formula & symmetry & case & theory & remark & result \\
\hline
Sr2NiIrO6 & P1 & - & r2SCAN+U and PBEsol+U & - & ωLO,max 758 cm^-1 \\
SrLaON & R3m & at 600 kelvin & r2SCAN & - & grain-interior phonon thermal conductivity parallel to a at 100 nm grain size 2.6 W/m-K; single-grain lattice thermal conductivity κl (b axis, 100 nm grain) 2.6 W/m-K; intragrain lattice thermal conductivity along c for a grain size of 100 nm 1.7 W/m-K \\
CuZn2GaSe4 & R3m & - & r2SCAN & without LO-TO splitting & top zone-centre optical mode 258 cm^-1 \\
LaSc3S6 & P2_1/m & n-type carriers & r2SCAN + SOC & The undoped crystal's own electrons and holes change the coefficient by 10 μV/K or more up to 10¹⁸ per cm³ at 900 K, and the second set's often at heavier doping and lower temperature too. Those values hang on the gap, and on giving electrons and holes the same relaxation time. r2SCAN usually makes a gap too narrow. HSE06 gives these bands a gap of 1.45 eV & thermoelectric power (TEP) at 300 K with doping of 1e+18 per cubic centimetre -476 μV K⁻¹; thermoelectric power (TEP) at 300 K with doping of 1e+19 per cubic centimetre -281 μV K⁻¹; thermoelectric power (TEP) at 300 K with doping of 1e+20 per cubic centimetre -110 μV K⁻¹; thermoelectric power (TEP) at 300 K with doping of 1e+21 per cubic centimetre -16 μV K⁻¹ \\